Simulation summary

With HSE06 hybrid DFT, we obtain for BaSrHfSe4 in Pm an average distance d_avg from Ba to the 6 nearest atoms of 3.305 Å and an average distance d_avg from Sr to the 6 nearest atoms of 3.287 Å.
Calculations on Co13 Ni3 in Amm2 with r2SCAN meta-GGA yield a unit-cell parameter a of 4.932 Å, a b-axis lattice constant of 8.015 Å and a length of lattice vector c of 8.595 Å.
Calculations on boron monoselenide in R-3m with DFT-LDA yield a calculated minimum direct energy gap of 2.866 eV.
Calculations on iron diindium tetraselenide in I-42m with r2SCAN+rVV10 (remark: doubtful: it includes the strain energy of another functional's geometry) yield a formation energy per atom of -0.57 eV/atom.
With HSE06 hybrid DFT, we obtain for Lu substituting for Ti in ramsdellite TiO2 in Pnma (1 in 8) a unit-cell parameter a of 9.723 Å, a b-axis lattice constant of 3.029 Å, a length of lattice vector c of 4.957 Å, a mean dopant–neighbour distance over the 6 closest atoms of 2.183 Å and a relative change in volume per atom of 7.135 %.
With GGA-PBEsol, we obtain for B1 Co4 U1 in P6/mmm (remark: doubtful) a unit-cell parameter a of 4.799 Å and a length of lattice vector c of 6.852 Å.
Calculations on the scheelite lutetium vanadate(101) surface (t_film = 9.0 Å) with r2SCAN+D3(BJ)-ATM yield an EA of 2.94 eV.
Calculations on the Co6 Fe1 Ni2(001) surface in Immm (t_film = 10.5 Å) with GGA-PBEsol yield a work function φ of 4.77 eV.
With SG4, we obtain for Cu4Ag4Al in Cm a density of states N(E) averaged over approximately EF ± 0.4 eV of 0.313 states/eV per atom.
With r2SCAN+D3(BJ)-ATM, we obtain for the V_Lu× defect in Al1 Lu2 O6 Sc1 in C2/m (supercell of 40 atoms) a total magnetic moment per cell of 3 μB and a largest atomic spin magnetic moment of 0.751 μB.
Calculations on the Pd_Pt defect (site 2 of 2) in alpha-NbPt₃ (on 1 of 24 sublattice sites) with r2SCAN meta-GGA yield a density of states N(E) averaged over approximately EF ± 0.4 eV of 0.554 states/eV per atom.
Calculations on the Co1 Ni2 Si5 V1(100) surface in Imm2 (t_film = 3.8 Å) with vdW-DF3-opt2 yield a calculated energy band gap of 0.00 eV.
Calculations on LiScPb2O6 in R3 with GGA-PBEsol yield a modulus of rigidity (Hill average) of 51.98 GPa, a VRH-averaged elastic modulus E of 133.6 GPa, a C11 of 186.9 GPa and a C12 of 83.36 GPa.
Calculations on the I1 O4 Rb1(001) surface in I4₁/a (t_film = 6.5 Å) with SCAN (remark: doubtful: it includes the strain energy of another functional's geometry) yield a surface formation energy of 0.19 J/m².
Calculations on Al8 Cu1 Ru3 in C2/m with GGA-PBEsol yield a density of states N(E) averaged over approximately EF ± 0.4 eV of 0.258 states/eV per atom.
With HSE06 hybrid DFT, we obtain for the Bi4 Sb1 Y5(100) surface in I4/m (t_film = 9.8 Å) (remark: doubtful: this k-mesh is coarse for a metal) an EA of 3.97 eV.
With r2SCAN+rVV10, we obtain for Nb1 Ni1 Ti1 in Ima2 a formation energy per atom of -0.24 eV/atom.
Calculations on the Ag1 Ir1 Sc1 Zr1(110) surface in F-43m (t_film = 9.3 Å) with vdW-DF-cx (remark: doubtful: it includes the strain energy of another functional's geometry) yield a surface formation energy of 1.60 J/m².
Calculations on the Co3 Fe1 Ge1(001) surface in Cmcm (t_film = 4.0 Å) with optB88-vdW yield a magnetic moment of 1.39 Bohr magnetons per atom.
Calculations on the Ga1 Ir1 La1 Y1(010) surface in Amm2 (t_film = 10.4 Å) with BLYP (remark: doubtful: it includes the strain energy of another functional's geometry) yield a surface formation energy of 0.85 J/m².
Calculations on Ag2 Cu3 Pd6 in R-3m with r2SCAN-L yield a density of states N(E) averaged over approximately EF ± 0.4 eV of 0.736 states/eV per atom.
With HSE06 hybrid DFT, we obtain for trigonal silver fulminate (AgNCO) a calculated widest band gap in the vicinity of the Fermi level of 4.288 eV and a calculated energy gap between occupied and unoccupied states of 4.288 eV.
Calculations on a neutral Si vacancy (site 1 of 3) in Hf3Co2Ni4Si6 in C2/m (45-atom cell) with r2SCAN+rVV10 yield a density of states N(E) averaged over approximately EF ± 0.4 eV of 0.443 states/eV per atom, a spin polarisation near the Fermi level of -3.56 %, a total magnetic moment per cell of 8.81 μB and a largest atomic spin magnetic moment of 1.071 μB.
With PET-OMAD-S (machine-learned potential), we obtain for Cd4Ge4As7P in R3m a formation energy per atom of 0.04 eV/atom.